Simulation summary

KCuO2 (Cmcm, No. 63) (temperature: 300) was studied in r2SCAN+U, where its c-axis lattice thermal conductivity at 300 K from the Boltzmann transport equation with r2SCAN+U equals 13.32 W m⁻¹ K⁻¹.